Calculated properties

amorphous phase of HfO2, reaction Hf-O + H2 → Hf-H + H-O of one molecule with one Hf-O bond, one bond chosen for product stability, 1.91 Å long, coordination 6 O at the attacked Hf and 2 Hf at the leaving O, angle at that O 140° | rev-vdW-DF2 on r2SCAN+rVV10 geometries (remark: barely checked against measurements; a learned potential made the glass; other bonds change too; probably about 0.2 eV too low, to judge by coupled cluster on molecules; the search is unsure in glasses with a metal; includes the molecule's move from another atom, where it may react more easily; the attacked bond doesn't fully break) | activation barrier (from the molecule's lowest state beside the bond): 0.85 eV
OH/H-terminated Si(100)-(2×1), one OH and one H per dimer, with the OH groups all on one side of the row, etch step (*Si)2(*SiH)Si(OH) + H2O(g) + H2O(g) → (*Si)2Si(OH)2 + *SiH2 + H2O(g) (H2O breaking the Si-Si dimer bond, with a second H2O as the proton's relay), 1.18 nm² surface cell | r2SCAN+rVV10 (remark: this method missed its lab check on barriers; a higher saddle may lie on the way) | activation barrier (from the adsorbed state): 1.67 eV | transition-state energy (relative to the separated reactants): 0.28 eV | reverse barrier (from the adsorbed products): 1.67 eV